Compound; Space group; System; Method; Remark; Result
PdAl4Si; R-3m; (01-12) surface; r²SCAN; -; WF 4.08 eV
BaSc2Te4; Pnma; -; r²SCAN+rVV10; -; "modulus of elasticity in shear 27 GPa; Young's modulus E 68 GPa"
ZnBeSi2N4; I-4; -; r²SCAN; -; "electron effective mass for density of states calculations 0.46 m_0; hole density-of-states effective mass 5.28 m_0; smallest vertical gap to the next band up among states near the conduction band edge 0.96 eV; minimum directional electron effective mass 0.37 m_0; largest principal value of the conduction-band effective mass tensor 0.70 m_0; energy of the lowest opposite-spin conduction state above the conduction band minimum 0.00 eV"
CaAl2O4; P21/c; interstitial H; SCAN; -; "binding energy Eb of one inserted H atom -2.34 eV; ΔV on adding one H atom 1.2 Å3; M_tot(host cell + one H atom) − M_tot(host cell) 1 μ_B"
Ir3Si5; P21/c; Ru substitutional on Ir; a hydrogen-like model (on r²SCAN's band mass); a hydrogen-like estimate; "acceptor energy level EA measured from the top of the valence band 0.01 eV; energy separation between the deepest defect level and the nearest band edge 0.01 eV"
Ti2PtN; Cmcm; C at infinite dilution; PBEsol; -; "solution energy of C on the N site -0.86 eV; enthalpy of solution of C substituting for N at the solubility limit 0.23 eV; misfit volume of substitutional carbon on the nitrogen sublattice 1.6 Å3"
Co2ZnGe2; P-3m1; -; r²SCAN; -; compression modulus 161 GPa
Pd8AgAu2; C2/m; -; r²SCAN; -; compression modulus 169 GPa
Rb2CdGeSe4; I-42m; -; HSE06; -; computed band gap 2.80 eV
orthorhombic barium pyrophosphate; -; -; derived from HSE06, and from the study of self-trapping (r²SCAN+rVV10, with the carrier's self-interaction removed), with any spin-orbit correction; -; computed band gap (including any spin-orbit correction) minus the self-trapped hole level depth 4.91 eV
CuNiPdO4; Imma; -; r²SCANh; -; ΔEf -0.83 eV per atom
SbTe5; P2/m; (001) slab; r²SCAN+rVV10; -; specific surface energy 0.36 J/m2